Relaxed structures from a DFT study of the reaction O-H* + InMe2(dmp) → O-InMe(dmp)* + CH4 (first ligand exchange; dmp = 3-dimethylaminopropyl) on α-cristobalite SiO2(101) with 4.9 single silanols per nm²

They can include metastable forms, forms that only their symmetry keeps from distorting, and reference structures, such as a clean host or a free molecule. Many lattices were held, and may come from another functional. Learned potentials proposed many of the starting structures, and made any amorphous part.

A slab (6 C, 30 H, 1 In, 1 N, 64 O and 32 Si atoms), relaxed in r2SCAN+rVV10 with the first 40 atoms held:
134
Lattice="12.8567 0 0 -2.0524 12.6918 0 0 0 27.5" pbc="T T F"
H 7.08 2.814 6
H 3.353 5.987 6
H -0.375 9.16 6
H 8.755 12.333 6
H 1.73 0.184 6.474
H 10.859 3.357 6.474
H 7.132 6.53 6.474
H 3.405 9.703 6.474
O 5.86 1.102 7.332
O 2.133 4.275 7.332
O 11.262 7.448 7.332
O 7.535 10.621 7.332
Si 6.589 2.542 7.355
Si 2.862 5.715 7.355
Si -0.866 8.888 7.355
Si 8.264 12.061 7.355
Si 2.254 0.295 7.843
O 9.267 0.518 7.773
Si 11.383 3.467 7.843
O 5.539 3.691 7.773
Si 7.656 6.64 7.843
O 1.812 6.864 7.773
Si 3.929 9.813 7.843
O 10.941 10.037 7.773
O 0 2.816 7.898
O 9.129 5.989 7.898
O 5.402 9.162 7.898
O 1.675 12.335 7.898
Si 5.232 0.017 8.345
O 2.383 1.84 8.29
Si 1.505 3.19 8.345
O 11.512 5.013 8.29
Si 10.634 6.363 8.345
O 7.785 8.186 8.29
Si 6.907 9.536 8.345
O 4.058 11.358 8.29
O 7.806 2.577 8.414
O 4.078 5.75 8.414
O 0.351 8.923 8.414
O 9.481 12.096 8.414
Si 10.778 11.239 8.845
Si 9.105 1.719 8.856
O 10.407 2.675 8.864
Si 5.375 4.891 8.858
O 6.681 5.844 8.868
Si 1.648 8.069 8.853
O 2.96 9.011 8.867
O -0.775 12.193 8.866
O 5.307 0.654 9.82
O 1.534 3.83 9.825
O 10.649 6.991 9.832
O 6.946 10.145 9.839
O 10.547 10.658 10.331
O 8.926 1.148 10.36
O 5.157 4.337 10.365
O 1.411 7.528 10.358
Si 4.614 0.357 11.243
O 0.05 2.169 11.22
O 9.194 5.324 11.249
O 1.789 11.633 11.152
Si 0.867 3.568 11.264
Si 9.985 6.74 11.277
O 5.529 8.46 11.279
Si 6.307 9.886 11.293
O 3.581 1.567 11.534
O -0.127 4.79 11.617
O 8.975 7.949 11.632
O 5.274 11.084 11.618
Si 11.079 10.87 11.842
Si 9.384 1.348 11.902
Si 5.613 4.492 11.913
Si 1.894 7.742 11.888
O -0.311 10.239 12.015
O 7.102 3.912 12.119
O 3.36 7.083 12.068
O 10.862 0.754 12.165
O -1.657 12.438 12.221
O 9.477 2.914 12.297
O 2.03 9.287 12.33
O 5.757 0.371 12.395
Si 12.417 1.119 12.363
O 2.025 3.538 12.393
Si 8.643 4.293 12.381
O 5.685 6.044 12.37
O 11.147 6.742 12.404
Si 4.898 7.453 12.374
O 7.457 9.905 12.43
Si 1.211 10.702 12.369
Si 3.331 2.635 12.722
O 8.337 0.542 12.837
O 4.593 3.647 12.849
Si -0.375 5.906 12.762
Si 8.808 9.078 12.79
O 10.048 10.113 12.831
Si 5.03 12.212 12.756
O 0.866 6.941 12.858
O 1.352 11.514 13.73
O -0.168 1.79 13.829
O 8.806 4.994 13.846
O 5.092 8.232 13.8
H 3.186 0.854 14.037
H 0.764 1.775 14.102
O 2.976 1.808 14.082
H 9.71 5.062 14.183
O -0.67 5.181 14.193
H 5.124 10.563 14.231
O 4.766 11.462 14.187
H -0.404 4.257 14.274
H 8.368 7.503 14.3
O 8.72 8.399 14.258
H 4.604 7.892 14.556
H 2.631 8.617 14.631
H -0.978 11.265 14.719
H -0.167 9.115 14.811
In 2.231 11.071 15.607
C 2.492 8.912 15.674
C -1.058 11.271 15.805
H 5.412 0.814 15.905
H 1.07 7.265 15.85
C -0.043 9.072 15.9
H 10.817 10.871 16.097
C 1.215 8.279 16.242
H 3.375 8.614 16.248
H -0.976 12.303 16.155
H -0.942 8.587 16.31
N 0.032 10.472 16.377
C 4.69 0.275 16.521
H 3.776 0.868 16.58
H 1.296 8.171 17.329
H 5.104 0.154 17.523
C -0.01 10.549 17.84
H 0.034 11.597 18.145
H -0.935 10.102 18.234
H 0.844 10.029 18.277

A slab (6 C, 30 H, 1 In, 1 N, 64 O and 32 Si atoms), relaxed in r2SCAN+rVV10 with the first 40 atoms held:
134
Lattice="12.8567 0 0 -2.0524 12.6918 0 0 0 27.5" pbc="T T F"
H 7.08 2.814 6
H 3.353 5.987 6
H -0.375 9.16 6
H 8.755 12.333 6
H 1.73 0.184 6.474
H 10.859 3.357 6.474
H 7.132 6.53 6.474
H 3.405 9.703 6.474
O 5.86 1.102 7.332
O 2.133 4.275 7.332
O 11.262 7.448 7.332
O 7.535 10.621 7.332
Si 6.589 2.542 7.355
Si 2.862 5.715 7.355
Si -0.866 8.888 7.355
Si 8.264 12.061 7.355
Si 2.254 0.295 7.843
O 9.267 0.518 7.773
Si 11.383 3.467 7.843
O 5.539 3.691 7.773
Si 7.656 6.64 7.843
O 1.812 6.864 7.773
Si 3.929 9.813 7.843
O 10.941 10.037 7.773
O 0 2.816 7.898
O 9.129 5.989 7.898
O 5.402 9.162 7.898
O 1.675 12.335 7.898
Si 5.232 0.017 8.345
O 2.383 1.84 8.29
Si 1.505 3.19 8.345
O 11.512 5.013 8.29
Si 10.634 6.363 8.345
O 7.785 8.186 8.29
Si 6.907 9.536 8.345
O 4.058 11.358 8.29
O 7.806 2.577 8.414
O 4.078 5.75 8.414
O 0.351 8.923 8.414
O 9.481 12.096 8.414
Si 10.773 11.238 8.848
Si 9.107 1.721 8.851
O 10.409 2.676 8.865
Si 5.377 4.892 8.858
O 6.681 5.846 8.866
Si 1.651 8.07 8.861
O 2.959 9.016 8.865
O -0.773 12.185 8.869
O 5.282 0.612 9.841
O 1.541 3.822 9.828
O 10.668 7.003 9.823
O 6.935 10.164 9.829
O 10.489 10.674 10.334
O 8.923 1.155 10.353
O 5.179 4.33 10.363
O 1.45 7.548 10.38
O 0.125 2.09 11.208
O 9.187 5.318 11.195
Si 4.623 0.342 11.289
Si 0.885 3.523 11.266
Si 9.986 6.727 11.251
O 5.486 8.49 11.25
Si 6.269 9.912 11.271
O 1.792 11.618 11.281
O 3.6 1.565 11.57
O -0.162 4.705 11.614
O 8.967 7.928 11.599
O 5.258 11.122 11.608
Si 11.033 10.823 11.846
Si 9.399 1.368 11.886
Si 5.636 4.514 11.908
Si 1.89 7.73 11.931
O -0.356 10.181 11.94
O 10.873 0.757 12.129
O 7.122 3.93 12.145
O 3.375 7.136 12.161
O 9.511 2.933 12.276
O 5.722 6.076 12.322
O -1.693 12.372 12.305
O 5.772 0.378 12.43
Si 12.428 1.088 12.364
O 2.036 3.53 12.401
Si 8.67 4.307 12.36
O 11.14 6.707 12.385
Si 4.926 7.479 12.395
O 1.955 9.258 12.447
O 7.432 9.918 12.398
Si 1.124 10.668 12.433
Si 3.361 2.654 12.743
Si -0.396 5.842 12.743
O 8.352 0.59 12.831
O 4.606 3.687 12.846
O 0.866 6.847 12.83
Si 8.742 9.043 12.753
O 10.02 10.033 12.842
Si 5.066 12.237 12.776
O -0.193 1.812 13.812
O 8.907 5.037 13.806
O 1.096 11.438 13.828
O 5.143 8.195 13.852
H 3.236 0.901 14.108
H 0.717 1.772 14.146
O 3.05 1.858 14.13
H 9.815 4.99 14.14
O -0.734 5.12 14.169
H 8.685 7.377 14.241
H 6.058 8.2 14.173
O 8.409 8.301 14.167
H -0.877 8.494 14.233
H 4.89 10.538 14.187
O 4.954 11.501 14.217
H -0.449 4.201 14.258
H 2.607 9.278 15.103
H 1.16 7.724 15.226
C -0.736 8.769 15.279
In -0.159 10.857 15.439
H 11.158 8.633 15.783
H 3.184 10.802 15.772
C 0.37 7.949 15.949
H 0.314 0.328 15.962
C 2.798 9.817 16.031
H 2.008 0.766 16.28
H -0.003 6.973 16.282
C -0.798 12.676 16.396
H 3.55 9.267 16.615
N 1.556 9.969 16.806
C 0.976 8.652 17.16
H -0.962 12.498 17.461
H 1.748 8.032 17.64
H 2.219 11.739 17.721
H 0.191 8.839 17.903
C 1.821 10.764 18.009
H 0.894 10.912 18.566
H 2.552 10.263 18.66

A slab (6 C, 30 H, 1 In, 1 N, 64 O and 32 Si atoms), relaxed in r2SCAN+rVV10 with the first 40 atoms held:
134
Lattice="12.8567 0 0 -2.0524 12.6918 0 0 0 27.5" pbc="T T F"
H 7.08 2.814 6
H 3.353 5.987 6
H -0.375 9.16 6
H 8.755 12.333 6
H 1.73 0.184 6.474
H 10.859 3.357 6.474
H 7.132 6.53 6.474
H 3.405 9.703 6.474
O 5.86 1.102 7.332
O 2.133 4.275 7.332
O 11.262 7.448 7.332
O 7.535 10.621 7.332
Si 6.589 2.542 7.355
Si 2.862 5.715 7.355
Si -0.866 8.888 7.355
Si 8.264 12.061 7.355
Si 2.254 0.294 7.843
O 9.266 0.518 7.774
Si 11.383 3.467 7.843
O 5.539 3.691 7.774
Si 7.656 6.64 7.843
O 1.812 6.864 7.774
Si 3.929 9.813 7.843
O 10.942 10.037 7.774
O 0 2.816 7.898
O 9.129 5.989 7.898
O 5.402 9.162 7.898
O 1.675 12.335 7.898
Si 5.232 0.017 8.345
O 2.383 1.84 8.29
Si 1.505 3.19 8.345
O 11.512 5.013 8.29
Si 10.634 6.363 8.345
O 7.785 8.186 8.29
Si 6.907 9.536 8.345
O 4.058 11.358 8.29
O 7.806 2.577 8.414
O 4.078 5.75 8.414
O 0.351 8.923 8.414
O 9.48 12.096 8.414
Si 10.776 11.238 8.849
Si 9.106 1.718 8.857
O 10.408 2.676 8.866
Si 5.377 4.891 8.858
O 6.681 5.845 8.867
Si 1.652 8.07 8.859
O 2.959 9.017 8.865
O -0.777 12.192 8.867
O 5.291 0.657 9.819
O 1.514 3.824 9.829
O 10.657 6.996 9.828
O 6.932 10.177 9.824
O 10.535 10.652 10.334
O 8.923 1.151 10.362
O 5.171 4.33 10.363
O 1.463 7.538 10.377
Si 4.571 0.395 11.237
O 9.174 5.335 11.234
O 5.474 8.494 11.222
O 1.709 11.69 11.158
O 0.018 2.191 11.258
Si 0.84 3.59 11.272
Si 9.965 6.751 11.259
Si 6.246 9.921 11.254
O 3.567 1.632 11.513
O -0.144 4.828 11.61
O 8.945 7.962 11.581
O 5.218 11.12 11.582
Si 9.356 1.358 11.911
Si 5.609 4.522 11.913
Si 1.898 7.794 11.921
Si 11.034 10.862 11.859
O -0.355 10.25 12.065
O 10.829 0.766 12.202
O 7.093 3.946 12.169
O 3.366 7.183 12.208
O -1.714 12.432 12.23
O 9.455 2.925 12.298
O 5.696 6.086 12.313
O 2.001 9.35 12.326
O 5.711 0.4 12.392
Si 12.386 1.127 12.391
O 1.998 3.579 12.402
Si 8.642 4.315 12.386
O 11.11 6.774 12.404
Si 4.929 7.502 12.393
O 7.401 9.946 12.392
Si 1.165 10.751 12.387
Si 3.314 2.683 12.718
Si 8.723 9.08 12.734
Si 4.982 12.232 12.74
O 8.292 0.558 12.832
O 4.57 3.701 12.849
Si -0.398 5.949 12.752
O 9.992 10.079 12.832
O 0.838 6.988 12.853
O 1.32 11.566 13.743
O 8.883 5.033 13.836
O 5.222 8.232 13.828
O -0.177 1.772 13.862
H 3.181 0.886 14.028
H 0.761 1.767 14.116
O 2.965 1.84 14.068
H 6.143 8.194 14.129
O 8.39 8.336 14.149
H 9.793 4.991 14.165
O -0.722 5.23 14.182
H 8.683 7.418 14.235
H 4.974 10.524 14.169
O 4.722 11.459 14.16
H -0.336 4.359 14.335
H 2.708 8.654 14.678
H -0.969 11.33 14.743
H -0.144 9.172 14.827
In 2.243 11.13 15.615
C 2.522 8.98 15.702
C -1.063 11.312 15.828
H 5.324 0.936 15.855
H 1.107 7.329 15.856
C -0.024 9.125 15.916
H 10.815 10.892 16.102
H -1.004 12.339 16.199
C 1.241 8.342 16.256
H -0.919 8.629 16.323
H 3.398 8.692 16.286
N 0.033 10.523 16.398
C 4.667 0.355 16.506
H 3.73 0.903 16.624
H 1.314 8.224 17.343
H 5.145 0.249 17.482
C -0.009 10.592 17.861
H 0.032 11.637 18.172
H -0.933 10.14 18.254
H 0.846 10.069 18.292

A slab (6 C, 30 H, 1 In, 1 N, 64 O and 32 Si atoms), relaxed in r2SCAN+rVV10 with the first 40 atoms held:
134
Lattice="12.8567 0 0 -2.0524 12.6918 0 0 0 27.5" pbc="T T F"
H 7.08 2.814 6
H 3.353 5.987 6
H -0.375 9.16 6
H 8.755 12.333 6
H 1.73 0.184 6.474
H 10.859 3.357 6.474
H 7.132 6.53 6.474
H 3.405 9.703 6.474
O 5.86 1.102 7.332
O 2.133 4.275 7.332
O 11.262 7.448 7.332
O 7.535 10.621 7.332
Si 6.589 2.542 7.355
Si 2.862 5.715 7.355
Si -0.866 8.888 7.355
Si 8.264 12.061 7.355
Si 2.254 0.295 7.843
O 9.267 0.518 7.773
Si 11.383 3.467 7.843
O 5.539 3.691 7.773
Si 7.656 6.64 7.843
O 1.812 6.864 7.773
Si 3.929 9.813 7.843
O 10.941 10.037 7.773
O 0 2.816 7.898
O 9.129 5.989 7.898
O 5.402 9.162 7.898
O 1.675 12.335 7.898
Si 5.232 0.017 8.345
O 2.383 1.84 8.29
Si 1.505 3.19 8.345
O 11.512 5.013 8.29
Si 10.634 6.363 8.345
O 7.785 8.186 8.29
Si 6.907 9.536 8.345
O 4.058 11.358 8.29
O 7.806 2.577 8.414
O 4.078 5.75 8.414
O 0.351 8.923 8.414
O 9.481 12.096 8.414
Si 1.647 8.065 8.849
Si 9.106 1.719 8.85
O 10.407 2.677 8.865
Si 5.377 4.895 8.858
O 6.683 5.846 8.866
O 2.954 9.016 8.867
Si 10.784 11.239 8.852
O -0.775 12.198 8.864
O 5.261 0.658 9.824
O 1.53 3.826 9.826
O 10.634 6.993 9.831
O 6.943 10.161 9.829
O 8.923 1.129 10.341
O 1.402 7.489 10.337
O 5.173 4.361 10.372
O 10.622 10.665 10.355
O 0.011 2.197 11.229
O 1.743 11.671 11.217
Si 4.591 0.394 11.263
Si 0.837 3.592 11.258
O 9.18 5.366 11.302
Si 9.974 6.78 11.286
O 5.463 8.516 11.254
Si 6.259 9.931 11.269
O 3.566 1.603 11.591
O -0.159 4.817 11.584
O 8.974 8.004 11.615
O 5.24 11.145 11.563
Si 9.358 1.348 11.883
Si 5.628 4.55 11.918
Si 1.914 7.681 11.859
Si 11.08 10.907 11.891
O 3.381 7.039 12.02
O 7.097 3.929 12.149
O 10.834 0.75 12.178
O 2.057 9.245 12.244
O -0.312 10.299 12.193
O -1.667 12.482 12.237
O 9.469 2.917 12.252
O 5.727 0.388 12.408
Si 12.382 1.148 12.37
O 1.985 3.568 12.399
Si 8.644 4.299 12.404
O 5.735 6.104 12.362
O 11.151 6.796 12.397
Si 4.894 7.485 12.375
O 7.409 9.938 12.41
Si 1.252 10.639 12.374
Si 3.321 2.718 12.74
Si -0.393 5.923 12.747
O 8.302 0.567 12.819
O 4.573 3.736 12.842
O 0.881 6.916 12.844
Si 8.766 9.127 12.772
O 10.006 10.163 12.837
Si 5.004 12.205 12.782
O -0.233 1.824 13.842
O 5.051 8.161 13.845
O 1.555 11.316 13.832
O 8.823 4.907 13.902
H 4.93 9.121 13.919
H 0.688 1.805 14.145
H 2.501 11.337 14.057
O 4.77 11.415 14.142
O 2.984 1.98 14.158
H 9.726 5.114 14.179
O -0.728 5.176 14.156
O 8.664 8.46 14.244
H 3.348 1.095 14.286
H -0.414 4.269 14.254
H 8 7.773 14.365
H 9.897 0.153 14.845
H 8.943 1.616 15.116
H 7.976 10.759 15.546
C 9.625 0.905 15.585
H 10.534 1.434 15.903
H 6.181 9.171 16.038
H 5.418 1.085 16.131
In 4.979 11.609 16.239
H 2.369 12.34 16.44
C 7.723 10.615 16.602
C 5.345 0.163 16.715
N 8.966 0.272 16.739
C 6.33 10 16.733
H 8.499 9.947 16.996
H 7.963 2.047 17.253
C 7.81 11.943 17.342
H 8.837 12.336 17.361
C 8.612 1.305 17.72
H 6.161 9.625 17.747
H 5.296 0.419 17.774
H 9.511 1.812 18.098
H 7.491 11.798 18.38
H 8.082 0.852 18.562
